{"compound": "Ni2Ti2Li3O8", "space_group": "C2/m", "system": "Cu(Ni) defect (site 1 of 2), substitution level 1/4", "method": "BLYP", "net spin magnetization integrated over the cell [μB]": 4.944, "largest atomic spin magnetic moment [μB]": 1.500}
{"compound": "MgI2", "system": "neutral Mg vacancy in a sheet, 36-atom cell", "method": "PBEsol", "net spin magnetization integrated over the cell [μB]": 1.996, "largest atomic spin magnetic moment [μB]": 0.139}
{"compound": "WMoO6", "space_group": "P4mm", "system": "Ta substituting for W, 1 in 4", "method": "PBE", "remark": "doubtful", "net spin magnetization integrated over the cell [μB]": 0.008, "largest atomic spin magnetic moment [μB]": 0.002}
{"compound": "In2SeS", "space_group": "R3m", "system": "Br(S) defect (site 2 of 2), substitution level 1/8", "method": "PBE+D3(BJ)", "remark": "doubtful: the moment doesn't fit the electron count, so bands are partly filled on this k-mesh", "net spin magnetization integrated over the cell [μB]": 0.557, "largest atomic spin magnetic moment [μB]": 0.040}
{"compound": "Ge5Si7", "space_group": "R3", "system": "neutral Va(Ge) defect (site 2 of 5), periodic cell with 24 atoms", "method": "LDA", "remark": "doubtful: the moment doesn't fit the electron count, so bands are partly filled on this k-mesh", "net spin magnetization integrated over the cell [μB]": 0.583, "largest atomic spin magnetic moment [μB]": 0.062}
{"compound": "AlGaIn2O6", "space_group": "P-6m2", "system": "P(O) defect (next to 3 Al), substitution level 1/18", "method": "PBE", "net spin magnetization integrated over the cell [μB]": 0.961, "largest atomic spin magnetic moment [μB]": 0.281}
{"compound": "Cd6SSe5", "space_group": "R3", "system": "Sb substituting for Cd (site 1 of 4), 1 in 12", "method": "PBEsol", "remark": "doubtful", "net spin magnetization integrated over the cell [μB]": 0.481, "largest atomic spin magnetic moment [μB]": 0.101}
{"compound": "Ge3Si3N8", "space_group": "R-3m", "system": "neutral Va(Si) defect, periodic cell with 28 atoms", "method": "PBE+D3(BJ)", "remark": "doubtful: the moment doesn't fit the electron count, so bands are partly filled on this k-mesh", "net spin magnetization integrated over the cell [μB]": 1.393, "largest atomic spin magnetic moment [μB]": 0.208}
{"compound": "luzonite-type GaIn3As4", "space_group": "P-43m", "system": "neutral Va(In) defect, periodic cell with 32 atoms", "method": "PBE", "remark": "doubtful", "net spin magnetization integrated over the cell [μB]": 0.004, "largest atomic spin magnetic moment [μB]": 0.001}
{"compound": "wurtzite InN", "space_group": "P63mc", "system": "neutral N interstitial, 36-atom cell", "method": "LDA", "remark": "doubtful: the moment doesn't fit the electron count, so bands are partly filled on this k-mesh", "net spin magnetization integrated over the cell [μB]": 1.542, "largest atomic spin magnetic moment [μB]": 0.653}
{"compound": "AlGaS3", "space_group": "R3c", "system": "neutral S(Al) defect, periodic cell with 40 atoms", "method": "r²SCAN+D3(BJ)-ATM", "net spin magnetization integrated over the cell [μB]": 1, "largest atomic spin magnetic moment [μB]": 0.231}
{"compound": "reidite (zirconium(IV) silicate)", "space_group": "I4_1/a", "system": "Ta(Zr) defect, substitution level 1/4", "method": "PW91", "net spin magnetization integrated over the cell [μB]": 1, "largest atomic spin magnetic moment [μB]": 0.730}
{"compound": "Ge3SiO8", "space_group": "Cmmm", "system": "Bi(Ge) defect (site 1 of 2), substitution level 1/6", "method": "optB88-vdW", "remark": "doubtful", "net spin magnetization integrated over the cell [μB]": 0.241, "largest atomic spin magnetic moment [μB]": 0.049}
{"compound": "Rb5CuSe3", "space_group": "P31m", "system": "Sb substituting for Se, 1 in 9", "method": "PBE+D3(BJ)", "net spin magnetization integrated over the cell [μB]": 1, "largest atomic spin magnetic moment [μB]": 0.481}
{"compound": "IrSb3", "space_group": "Im-3", "system": "Ru substituting for Ir, 1 in 8", "method": "r²SCAN", "remark": "doubtful", "net spin magnetization integrated over the cell [μB]": 0.249, "largest atomic spin magnetic moment [μB]": 0.103}
{"compound": "AlSc3N4", "space_group": "Pm-3m", "system": "neutral Va(N) defect (next to 6 Sc), periodic cell with 32 atoms", "method": "PBE", "remark": "doubtful", "net spin magnetization integrated over the cell [μB]": 0.287, "largest atomic spin magnetic moment [μB]": 0.012}
{"compound": "2H-silver cobaltite", "system": "neutral Va(Co) defect, periodic cell with 32 atoms", "method": "r²SCAN+rVV10", "net spin magnetization integrated over the cell [μB]": 3, "largest atomic spin magnetic moment [μB]": 0.625}
{"compound": "Rb2GeSe3", "space_group": "C2/m", "system": "I substituting for Se (site 1 of 3), 16.7% I", "method": "PBE", "remark": "doubtful", "net spin magnetization integrated over the cell [μB]": 0.447, "largest atomic spin magnetic moment [μB]": 0.085}
{"compound": "InSc3N4", "space_group": "Pmmm", "system": "neutral Va(In) defect, periodic cell with 32 atoms", "method": "PBEsol", "remark": "doubtful: the moment doesn't fit the electron count, so bands are partly filled on this k-mesh", "net spin magnetization integrated over the cell [μB]": 2.097, "largest atomic spin magnetic moment [μB]": 0.161}
{"compound": "MnRbCsF6", "space_group": "F-43m", "system": "Fe(Mn) defect, substitution level 1/4", "method": "LDA", "net spin magnetization integrated over the cell [μB]": 13, "largest atomic spin magnetic moment [μB]": 3.314}
{"compound": "Si2GeN4", "space_group": "P21/m", "system": "C substituting for N (site 3 of 4), 1 in 16", "method": "PBE", "net spin magnetization integrated over the cell [μB]": 1, "largest atomic spin magnetic moment [μB]": 0.372}
{"compound": "rutile-type silicon(IV) oxide", "system": "neutral Va(Si) defect, periodic cell with 48 atoms", "method": "PBEsol+D3(BJ)", "remark": "doubtful: the moment doesn't fit the electron count, so bands are partly filled on this k-mesh", "net spin magnetization integrated over the cell [μB]": 2.967, "largest atomic spin magnetic moment [μB]": 0.252}
{"compound": "SiCO4", "space_group": "C222_1", "system": "B(Si) defect, substitution level 1/4", "method": "PBEsol", "net spin magnetization integrated over the cell [μB]": 1, "largest atomic spin magnetic moment [μB]": 0.196}
{"compound": "AlGaIn5N7", "space_group": "Cm", "system": "Si(N) defect (site 2 of 7), substitution level 1/21", "method": "PBE", "remark": "doubtful: the moment doesn't fit the electron count, so bands are partly filled on this k-mesh", "net spin magnetization integrated over the cell [μB]": 0.625, "largest atomic spin magnetic moment [μB]": 0.128}
{"compound": "MgZnO2", "space_group": "R-3m", "system": "neutral Mg vacancy, 28-atom cell", "method": "LDA", "remark": "doubtful: the moment doesn't fit the electron count, so bands are partly filled on this k-mesh", "net spin magnetization integrated over the cell [μB]": 1.086, "largest atomic spin magnetic moment [μB]": 0.091}
{"compound": "Ge5SiN8", "space_group": "I-4", "system": "C(N) defect (next to 3 Ge), substitution level 1/16", "method": "PBE+D3(BJ)", "net spin magnetization integrated over the cell [μB]": 0.999, "largest atomic spin magnetic moment [μB]": 0.367}
{"compound": "WMoTe4", "space_group": "P-6m2", "system": "Nb substituting for W, 1 in 4", "method": "rev-vdW-DF2", "remark": "doubtful", "net spin magnetization integrated over the cell [μB]": 0.289, "largest atomic spin magnetic moment [μB]": 0.040}
{"compound": "GaInSc2O6", "space_group": "R3", "system": "Cd(Ga) defect, substitution level 1/4", "method": "PBE", "net spin magnetization integrated over the cell [μB]": 1, "largest atomic spin magnetic moment [μB]": 0.118}
{"compound": "Cd2HgSTe2", "space_group": "P3m1", "system": "Bi(Te) defect (next to 1 Cd and 3 Hg), substitution level 1/8", "method": "r²SCAN", "remark": "doubtful: the moment doesn't fit the electron count, so bands are partly filled on this k-mesh", "net spin magnetization integrated over the cell [μB]": 0.666, "largest atomic spin magnetic moment [μB]": 0.162}
{"compound": "GaAlN2", "space_group": "P3m1", "system": "neutral N vacancy (site 6 of 6), 48-atom cell", "method": "HSE06", "remark": "doubtful", "net spin magnetization integrated over the cell [μB]": 0.500, "largest atomic spin magnetic moment [μB]": 0.025}
{"compound": "wurtzite aluminium nitride", "system": "neutral Va(Al) defect, periodic cell with 36 atoms", "method": "PBEsol", "net spin magnetization integrated over the cell [μB]": 3, "largest atomic spin magnetic moment [μB]": 0.422}
{"compound": "MoW3S4Se4", "space_group": "P3m1", "system": "Bi(S) defect (site 3 of 4), substitution level 1/12", "method": "PBE", "remark": "doubtful", "net spin magnetization integrated over the cell [μB]": 0.492, "largest atomic spin magnetic moment [μB]": 0.136}